Computed values

Compound & Space group & Functional & Result \\
\hline
MgGa$_{2}$SnN$_{4}$ & I-42m, tetragonal & r2SCAN meta-GGA & highest polar longitudinal frequency 720 cm-1 \\
MgGe2O5 & P-1 & r2SCAN meta-GGA & mean linear thermal expansion (100 K) 2.8 ppm/K; mean linear thermal expansion (200 K) 6.1 ppm/K; mean linear thermal expansion (300 K) 7.9 ppm/K; mean linear thermal expansion (400 K) 8.9 ppm/K; mean linear thermal expansion (500 K) 9.5 ppm/K; mean linear thermal expansion (700 K) 10.0 ppm/K \\